Computed values

Within GGA-PBEsol, Ge_Co in Heusler Co2FeSi (1/16 substitution) is found to have an energy of substitution of 2.4 eV.

Within GGA-PBEsol, TiNbCAs (P-3m1) is found to have a lowest Γ-point phonon frequency excluding acoustic modes (imaginary reported as negative) of 135.0 cm⁻¹.

Within AM05, a (11-20) slab of InBi (P-6m2) (film thickness 15.4 Å) is found to have an E_vac − EF of 3.6 eV.

Within GGA-PBEsol, a (010) slab of CaZnAs (C2/m) (film thickness 8.4 Å) is found to have a VBM depth below vacuum of 3.4 eV.

Sn4Ge6S2Te5Se3 (Pm) was studied in r²SCAN (remark: doubtful: it includes the strain energy of another functional's geometry), where its enthalpy of formation equals -0.2 eV per atom.

A (100) slab of BaPdInSn2 (I4mm) (film thickness 7.3 Å) was studied in HISS, where its E_vac − EF equals 3.8 eV.

Within GGA-PBEsol, Mg3Pd4Al (I4/mmm) is found to have a mean density of states in a window of roughly ±0.4 eV centred on EF of 0.386 states/eV per atom.

Ag_Pd (site 1 of 2) in Sr8Pd5Au (I-4) (5% Ag substitution) was studied in TASK, where its mean density of states in a window of roughly ±0.4 eV centred on EF equals 0.431 states/eV per atom.

Pt3S4 (Pm-3n) was studied in r²SCAN, where its mean density of states in a window of roughly ±0.4 eV centred on EF equals 1.083 states/eV per atom.

Within r²SCAN, Br substituting for S (site 1 of 2) in Sn4AsSeS2 (P2/m) (1 in 8) is found to have a mean density of states in a window of roughly ±0.4 eV centred on EF of 0.290 states/eV per atom.

Va_Rh^0 (site 1 of 3) in Y4Rh3Pd (P4/mmm) (32-site supercell) was studied in HSE, where its mean density of states in a window of roughly ±0.4 eV centred on EF equals 0.427 states/eV per atom.

Within r²SCAN, a freestanding sheet of CoC4N2H4Cl2 (Cmmm) (1L) is found to have a VBM depth below vacuum of 5.2 eV.

Within HISS, Br_Te (6-fold site) in a sheet of GdTe3 (1/24 substitution) (remark: doubtful) is found to have an E_vac − EF of 5.1 eV.

Within r2SCAN+SOC, a (10-10) slab of Sc2HfZn6 (P6/mmm) (film thickness 19.3 Å) is found to have an E_vac − EF of 4.2 eV.

Within PBEsol+D3(BJ), CdHg3Se3S (R3m) (remark: doubtful: it includes the strain energy of another functional's geometry) is found to have a ΔE_mix vs. P-43m CdHg3Se4 and P-43m CdHg3S4 of 3.069 meV per atom.

Within r2SCAN+SOC, Sc3Pt3CuGe2 (P-62m) (remark: doubtful: it includes the strain energy of another functional's geometry) is found to have an enthalpy of formation of -1.0 eV per atom.

Mn2IrAl (F-43m) was studied in r²SCAN (remark: doubtful), where its DOS spin polarization near EF equals 16.35 %.

Sr3Au2Ga4 (C2/m) was studied in HSE, where its mean density of states in a window of roughly ±0.2 eV centred on EF equals 0.417 states/eV per atom.

Va_Si^0 in SnGe2Si3N8 (R3m) (28-site supercell) was studied in HSE, where its calculated widest DOS gap near the Fermi level EF equals 2.425 eV and its calculated HOMO-LUMO gap equals 0.000 eV.

Va_Y^0 (site 1 of 2) in Y2InAlN4 (Pm) (32-site supercell) was studied in GW (G0W0@HSE06) (remark: doubtful), where its calculated widest DOS gap near the Fermi level EF equals 1.380 eV and its calculated HOMO-LUMO gap equals 1.380 eV.

Ru3Pt2NiAl2 (P4/mmm) was studied in r²SCAN, where its a-axis length equals 2.771 Å, its cell length c equals 14.06 Å, its theoretical density equals 12.40 g/cm3, its average nearest-neighbor distance equals 2.601 Å and its Ni–neighbour distance averaged over the 12 closest atoms equals 2.579 Å.

Within GGA-PBEsol, Zr5BSn3 (P6_3/mcm) is found to have a mean density of states in a window of roughly ±0.4 eV centred on EF of 0.615 states/eV per atom.

Within PET-OMat-S (machine-learned potential), Cr2Co3Ni3S8 (F222) is found to have a bulk elastic modulus of 55 GPa.

A freestanding sheet of RhBr3 (C2/m) (N = 2 layers) was studied in rVV10 (remark: doubtful), where its harmonic mean of the directional hole effective masses equals 1.748 m₀.

Cs2AgRhF6 (Fm-3m) was studied in HSE12, where its calculated Eg (direct) equals 4.496 eV.

Within r²SCAN, a (010) slab of Ni5Si (Pmmn) (film thickness 10.9 Å) is found to have an average nearest-neighbor distance of 2.383 Å, an extent of the slab's atomic coordinates along the surface normal of 9.610 Å and a shortest interatomic contact of 2.331 Å.

Within r²SCAN, Va_Mo^0 (next to 2 Ti) in TiMo5Ir2 (P-4m2) (32-site supercell) is found to have a maximum host-atom displacement of 0.183 Å.

Within GGA-PBEsol, Ti3Pt5Ag4 (Cm) is found to have a cell volume per atom of 16 Å^3/atom.

NbVSi (Pnma) was studied in r²SCAN, where its a-axis length equals 6.534 Å, its unit cell dimension b equals 3.397 Å, its cell length c equals 7.917 Å, its theoretical density equals 6.498 g/cm3, its average nearest-neighbor distance equals 2.494 Å and its shortest interatomic contact equals 2.440 Å.

Va_Ge^0 (site 1 of 2) in GeSi5 (R3) (48-site supercell) was studied in GGA-PBEsol (remark: doubtful), where its total spin magnetic moment of the cell equals 0.217 μB and its maximum atom-resolved spin moment equals 0.018 μB.

A (100) slab of Cu2InAlTe4 (I-42m) (film thickness 12.2 Å) was studied in GGA-PBEsol, where its EA equals 3.9 eV.

Ba2MgF6 (I4/mmm) was studied in GGA-PBEsol, where its bulk elastic modulus equals 65 GPa.